DFT results

SiGe (P1̄, No. 2) was studied in HSE06 (remark: doubtful: the step to a band edge, which was taken from another method's bands, may not hold here), where its calculated widest DOS gap near the Fermi level EF equals 1.174 eV and its calculated gap between the highest occupied and lowest unoccupied levels equals 1.174 eV. Experimentally, Si0.5Ge0.5 (alloy, amorphous) has an optical gap of 1.43 eV (film, hydrogenated a-Si,Ge:H, about 50 at.% Ge, magnetron sputtered, Tauc plot).
TiTaC₂ (R3̄m, No. 166) was studied in PBE, where its electronic density of states near the Fermi level (within about 0.4 eV) equals 0.291 states/eV per atom.
A two-dimensional structure of NbW₂S₄Se₂ (Cm, No. 8) (2 monolayers) was studied in PBE+D3(BJ), where its average nearest-neighbor distance ⟨dNN⟩ equals 2.443 Å, its thickness t measured between outermost atomic centres equals 9.347 Å and its mean interlayer d-spacing equals 6.038 Å.
A Pb-on-Tl substitution in AuTl₂ (I4/mcm, No. 140) (Pb doping level: 25%) was studied in WC+SOC, where its electronic density of states near the Fermi level (within about 0.4 eV) equals 0.438 states/eV per atom.
the (112̄0) RhCo surface (P6̄m2, No. 187) (film 4.0 angstroms in thickness) was studied in PBE, where its surface energy γ equals 2.30 J/m2.
Within HSE06, SiGeO₄ (C222₁, No. 20) is found to have a calculated VBM–CBM gap of 6.33 eV.
Within r2SCAN+D4, the (001) NaCl-type YbTe surface (film 15.6 angstroms in thickness) (remark: doubtful: it includes the strain energy of another functional's geometry) is found to have a surface energy γ of 0.50 J/m2.
A (112̄0) thin film of InAlP₂ (thickness ≈ 8 Å, indexed as {110} in the underlying cubic cell) was studied in HSE03, where its calculated VBM–CBM gap equals 2.00 eV.
As substituting for S (next to 3 Mo) in MoZrS4 (P-6m2) (1 in 16) was studied in rev-vdW-DF2, where its electronic density of states near the Fermi level (within about 0.4 eV) equals 0.293 states/eV per atom.
GeSb2Se2Te2 (R3m) was studied in PBEsol (remark: doubtful: the gap is so narrow that the bands may be crossed or inverted), where its calculated min. direct gap equals 0.196 eV.
cubic ZrC was studied in optB86b-vdW (remark: doubtful: it includes the strain energy of another functional's geometry), where its E_f equals -0.99 eV per atom. When it is measured, the formation enthalpy is -197 kJ/mol (fcc metal sublattice, 298 K).
the (111) Cu₂O surface (Pn3̄m, No. 224) (film 4.9 angstroms in thickness) was studied in HSE03, where its calculated VBM–CBM gap equals 1.77 eV. Experiment gives bulk Cu2O (Pn-3m) a band gap of 2.0 eV (bulk).